[LDA on r2SCAN+rVV10 geometries] a free-standing (001) film of 6 cation layers cut from antipolar orthorhombic (Pbca) ZrO2, indexed on a 10.1 × 5.3 × 5.1 Å cell, bare, doped with 1 Ti for Zr per 53 Å² cell, dopants in the middle layers (remark: not checked against measurements): ΔE_sol (host + rutile TiO2 → doped host + monoclinic ZrO2) = 0.514 eV per Ti, absolute change on doping in the vacuum-level difference between the two faces = 0.03 eV
[PBEsol on r2SCAN+rVV10 geometries] a free-standing (001) film of 6 cation layers cut from monoclinic (P21/c) Hf0.5Zr0.5O2, Hf and Zr in alternate planes, 2×1 cell, bare, doped with 1 Ti for Hf per 53 Å² cell, dopants in the outermost cation layer at the face with the lower vacuum level before doping (remark: not checked against measurements; includes a lasting rearrangement of the host): ΔE_sol (host + rutile TiO2 → doped host + monoclinic HfO2) = -0.688 eV per Ti, vacuum-level offset relative to its undoped value (high-E_vac face minus low-E_vac face, labelled prior to doping) = -0.31 eV